Computed values

At the GGA-PBEsol level, the (110) surface plane of Ni3Co4Ru [#25] (6.1 Å film) shows a magnetic moment of 1.02 μB/atom. At the r²SCAN level, MnCo4Ni8 [C2/m] shows a magnetic moment of 1.25 μB/atom. At the GGA-PBEsol level, the (100) surface of Sr2MnTeO6 [I4/m] (11.2 Å film) (remark: not the ground state) shows a magnetic moment of 0.40 μB/atom. At the HSE level, Tm2Ni2Al [Immm] shows a magnetic moment of 0.80 μB/atom. According to GGA-PBEsol, the (100) surface plane of Co2TbB2 [#139] (3.5 Å film) (remark: not the ground state) has a magnetic moment of 1.42 μB/atom. According to LDA, the (110) surface plane of NiCoRu [#107] (10.8 Å film) (remark: doubtful) has a magnetic moment of 0.57 μB/atom. At the r²SCAN level, the (10-11) surface of Co7Pt6 [R-3m] (8.1 Å film) shows a magnetic moment of 1.26 μB/atom. According to HSE, CrMgF6 [#149] has a magnetic moment of 0.25 μB/atom. According to r²SCAN, the (110) surface plane of GaCr3C [#63] (5.4 Å film) (remark: doubtful) has a magnetic moment of 0.15 μB/atom. According to HSE, MgIn2Ru3Co6C3 [C2/m] has a magnetic moment of 0.44 μB/atom. At the vdW-DF2 level, a thin (001)-oriented layer of CoCr3 (about 8 Å thick ({110} on the underlying cubic axes)) (remark: doubtful) shows a magnetic moment of 0.44 μB/atom. According to HSE, the (100) surface plane of GaNi3Pt4 [#139] (9.6 Å film) (remark: doubtful: the cells may be in different spin or electronic states, so their differences needn't come from the stated change) has a magnetic moment of 0.53 μB/atom. At the HSE level, a (101) film of Fe2Co4CGe2 (about 12 Å thick ({111} on the underlying cubic axes)) shows a magnetic moment of 1.25 μB/atom. According to HSE, a thin (010)-oriented layer of Mn2GeO4 (manganese(II) orthogermanate) (about 14 Å thick, with Co for the outermost Mn) has a magnetic moment of 1.24 μB/atom. At the GGA-PBEsol level, Al10Cu2MoFeLa2 [#5] (remark: doubtful) shows a magnetic moment of 0.03 μB/atom. According to GGA-PBEsol, the (10-10) surface plane of Mn2Ge [#194] (7.1 Å film) has a magnetic moment of 1.61 μB/atom. At the GGA-PBEsol level, the (110) surface plane of Co3Rh [#123] (5.4 Å film) shows a magnetic moment of 1.56 μB/atom. At the HSE level, a thin (110)-oriented layer of ZrMnSrN3 (about 9 Å thick (on the ordered crystal's own axes), with Ba for the outermost Sr) shows a magnetic moment of 0.28 μB/atom. According to HSE, NiPt2Fe3 [#123] has a magnetic moment of 1.89 μB/atom. According to r²SCAN, the (10-10) surface plane of PdCrP [#189] (16.4 Å film) has a magnetic moment of 1.09 μB/atom. According to r²SCAN, the (0001) surface plane of D019 PtCo3 (8.2 Å film) has a magnetic moment of 1.57 μB/atom. At the rev-vdW-DF2 level, Mo3SnZr2Se12 [#149] shows a magnetic moment of 0.04 μB/atom. At the r²SCAN level, a thin (110)-oriented layer of RuBa2NaO6 (about 12 Å thick) shows a magnetic moment of 0.10 μB/atom. According to HSE, CrNiN2 [I-42d] (remark: doubtful) has a magnetic moment of 0.00 μB/atom. According to HISS, AgCu5Ti4 [#65] has a magnetic moment of 0.41 μB/atom. At the HSE06+D3(BJ) level, VHfSe3Te [#6] shows a magnetic moment of 0.23 μB/atom. According to GGA-PBEsol, NpP [Pm-3m] has a magnetic moment of 1.89 μB/atom. According to AM05, Ni5Pd4Fe4 [#87] has a magnetic moment of 1.24 μB/atom. At the r2SCAN+rVV10 level, the (110) surface of LiNbFeSn [F-43m] (4.3 Å film) (remark: doubtful) shows a magnetic moment of 0.54 μB/atom. According to HSE, an isolated sheet of CrLiBr4 [#10] (3 layers) has a magnetic moment of 0.50 μB/atom. According to r²SCAN, NiK2Cl4 [#139] has a magnetic moment of 0.29 μB/atom. According to WC, W2VNbO10 [#5] has a magnetic moment of 0.14 μB/atom.